Computed values

crystal	space group	system	method	remark	p-orbital spin population in the atom's PAW sphere [electrons]
sapphire (Al₂O₃)	-	nearest-neighbor N(O)–N(O) pair, charge +2, spin 1, about C1 symmetry, nucleus: N with 1 N at 1.28 Å and 3 Al at 2.01 to 2.12 Å, part of the defect, 1.28 Å from the atom with the most spin	HSE06	-	0.525
β-Si3N4	P63/m	interstitial Ta, charge +2, spin 3/2, about S6 symmetry, nucleus: N with 3 Si at 1.72 to 1.74 Å, 3.28 Å from the atom with the most spin, mean of 6 alike	HSE06	-	0.012
InGaZnO₄ (indium gallium zinc oxide)	P2/m, monoclinic	nearest-neighbor Al(Ga)–Va(Zn) pair, Ga and Zn ordered in rows, charge -1, spin 1/2, about C1 symmetry, nucleus: O with 1 Ga at 1.90 Å and 1 Zn at 1.99 Å, with the most spin	HSE06	this charge is never the stable one	0.684
hexagonal La₂O₃	-	N(O) defect, charge 0, spin 1/2, on the O site with 6 La at a mean 2.73 Å, about D3d symmetry, nucleus: N with 6 La at 2.76 to 2.77 Å and 6 O at 3.14 to 3.15 Å, part of the defect and with the most spin	HSE06	-	0.528